Computed values

Formula	Symmetry	Case	Theory	Remark	Result
SiH2I2* → SiHI2* + H* on Br-precovered, Si-terminated NbSi2(10-12) (6.5 Br/nm²)	-	1.53 nm² of surface per periodic cell	r²SCAN+rVV10//rev-vdW-DF2	not checked against measurements; the surface itself rearranges; the layer rearranges into a higher form than its reference, and a lower one may exist	reaction energy for separately adsorbed reactants and products 0.22 eV
ligand-exchange pathway from SiHBr3 + SiH4 to SiH2Br2 + SiH3Br in the gas phase	-	-	ωB97X-D3(BJ)	-	bond length r(Si–Br) (reactant 1, reacting bond) 2.19 angstrom; Mayer bond order (MBO) of the reactive Si–Br bond in the first reactant 1.22; atomic charge of Si in the first reactant from Hirshfeld population analysis 0.28 e; separation between the Si and H atoms of the second reactant's reacting bond 1.48 angstrom; Mayer bond index for the Si-H bond that reacts in the second reactant 0.96; net atomic charge of Si in the second reactant from Hirshfeld analysis 0.29 e
near-interface Zn_Hf in an a-HfO2/a-InGa3Zn2O8 stack	-	at a depth of 1.0 Å in amorphous HfO2 from interface 1, 5-fold coordinated by O	hybrid DFT (HSE06)	one site in one model; a metastable level; involves a charge at which the stack's own anions bond to each other; this method missed its lab check; includes rebonding	ΔQ (0/-1) 7.5 amu^½ Å
ZrCp(NMe2)3 adsorbed on bare θ-TaN(0001), ending in Ta	-	coverage 1.12 per nm², intact	vdW-DF2	partly dissociated, with a bond stretched by over 18%; the surface is metastable, as it has a lower form; at best metastable, as a reacted form is lower in r2SCAN+rVV10	shortest bond from adsorbate C to surface Ta 2.15 angstrom
monoclinic HfO2	P21/c	Si on Hf's site next to Zr on Hf's site, charge 0, atom: Zr with 7 O at 2.02 to 2.37 Å, part of the defect	r²SCAN ΔSCF	such values missed their lab check, which had only other elements	Zr 3d XPS chemical shift vs. Zr on the Hf site (q = 0) 0.01 eV; Zr 3d initial-state CLS vs. Zr_Hf (q = 0) 0.01 eV; final-state contribution to the Zr 3d core-level shift relative to Zr on the Hf site in charge state 0 0.00 eV
bare TiN(111), ending in Ti	-	surface Ti atom (bonded to 3 N, and to 3 O of the adsorbate; 0.1 Å above the adsorbate-free surface's top heavy atom) beside reacted RuO4 (split into Ru (on Ti) and 4 × O (on Ti)), adsorption density 1.08 nm⁻²	r²SCAN on r²SCAN+rVV10 geometries	other products may be lower	Bader charge on Ti in the ground state 2.03 e; Q_Bader of Ti (final state, incl. core-hole charge) 1.64 e
isolated Pd atom on the clean (101) surface of anatase-phase TiO2	-	-	HSE06+D3(BJ)//r²SCAN+rVV10	the same calculation in r2SCAN+rVV10 missed its lab check on metal adatoms	E_ad, free-atom reference (negative for exothermic adsorption) -1.398 eV
COOH adsorbed on CH2CHCH2-precovered Mo(321) with 2.7 CH2CHCH2 per nm²	-	1.11 nm² of surface per periodic cell	r²SCAN+rVV10//rev-vdW-DF2	the same calculation in rev-vdW-DF2 missed its lab check on clean surfaces	energy of formation from H2O(g), CH4(g) and H2(g) 0.64 eV; change in adsorption energy relative to the clean surface (positive = weaker binding) 0.22 eV
gas-phase abstraction Rh(EtCp)(chd) + F → Rh(cyclo[CH2CHCHCHCHCH])(EtCp) + HF	-	chd: 1,3-cyclohexadiene	r²SCAN-D4//ωB97X-D3(BJ)	the same calculation in ωB97M-V missed its lab check on transition metals' reaction enthalpies	ΔH_r(T = 298 K) -223.2 kJ mol⁻¹
Ni(CO)4 adsorbed on Ni/Si-terminated NiSi(111) precovered with 3.5 CH3 per nm²	-	1.16 nm² cell	RPBE//rev-vdW-DF2	the same calculation in rev-vdW-DF2 missed its lab check on clean surfaces	E_ads (negative if bound) 0.24 eV
one CO molecule on free-standing monolayer h-BN with a 16-atom hole (four rings, fused as in pyrene) whose 10 rim atoms each carry one H	-	the relaxed defect's two sides differ, and one is called the upper	rev-vdW-DF2 on r²SCAN+rVV10 geometries	r2SCAN+rVV10 missed its lab check on the few such cases measured	upper-side physisorption energy E_ads, negative for binding -0.149 eV
a-InGaZnO (In:Ga:Zn = 1:4:1)	-	O atom (neighbours Ga at 1.83 Å (which has 4 O), Ga at 1.90 Å (4 O), Zn at 2.00 Å (4 O); 2.4 Å from the defect) at an O vacancy (charge +2; the missing O was bonded to 2 Ga and 1 Zn; nearest metals Ga at 2.3 Å, Zn at 2.4 Å, Ga at 2.6 Å, Ga at 3.5 Å and Ga at 3.6 Å), broadening width 1 eV, energies corrected to reproduce the experimental peak in ZnO	r²SCAN with a full core hole	such values missed their lab check; a learned potential made the glass	E_onset (O K-edge, σ = 0.25 Mb) 532.43 eV; center of gravity of the O K-edge absorption from 528 to 548 eV 538.70 eV; O K-edge XANES peak energy (peak 1 of 4) 534.1 eV; O K-edge absorption peak energy (2nd of 4 peaks) 538.5 eV; O K-edge XAS peak energy E_peak (3rd of 4) 542.2 eV; position of the 4th of 4 absorption peaks at the O K edge 546.5 eV
amorphous In-Ga-Zn oxide (In:Ga:Zn = 2:1:2)	-	O atom (of a hydroxyl; neighbours Zn at 2.07 Å (which has 4 O), In at 2.13 Å (6 O), In at 2.19 Å (5 O); H at 0.998 Å; 1.0 Å from the defect) at interstitial H (charge +1; as a hydroxyl; nearest metals Zn at 2.4 Å, Zn at 2.4 Å, In at 2.5 Å, In at 2.6 Å and Ga at 2.7 Å)	r²SCAN with a full core hole	such values missed their lab check; a learned potential made the glass	O K-edge absorption onset shift relative to the same atom without the defect 2.18 eV; ΔE_centroid (O K-edge XAS, relative to the same atom without the defect) 1.37 eV
a-InGaZnO (In:Ga:Zn = 2:1:1)	-	O atom (neighbours Ga at 1.83 Å (which has 4 O), Ga at 1.91 Å (5 O), In at 2.07 Å (6 O)), quenched structure 6, no defects, broadening of 1 eV, energy axis shifted so the ZnO peak matches experiment	LAK with a full core hole on r²SCAN geometries	not checked against measurements; a learned potential made the glass	σ_peak (O K-edge absorption, 1st of 2 peaks) 1.46 Mb; oxygen K-edge photoabsorption cross section at peak 2 of 2 0.66 Mb
amorphous indium gallium oxide with an atomic In:Ga ratio of 1:2	-	Ga atom (bonded to 4 O at 1.80 to 1.90 Å) (the highest in coupling of 5 such), sample 6, generated by quenching, no defect introduced	DFT (r2SCAN)	such values missed their lab check; a learned potential made the glass	⁷¹Ga quadrupole coupling constant (C_Q) 22.0 MHz; asymmetry η_Q of the quadrupole coupling tensor 0.85
HfZrO4	Pc	Al on Hf's site next to Ti on Hf's site, an ordered alloy, in its lowest form at each charge	hybrid DFT (HSE06)	not checked against measurements	algebraically smallest eigenvalue of P_ij, the elastic dipole tensor, in the -1 charge state with E_F at the valence-band edge (positive if the crystal expands) -13.3 eV; intermediate principal double-force moment of the defect (elastic dipole, positive = expansive), charge -1, Fermi level at the top of the valence band -9.6 eV; P_1 in the -1 charge state for E_F = E_v (elastic dipole principal values ordered P_1 ≥ P_2 ≥ P_3, positive for dilatation of the crystal) 3.6 eV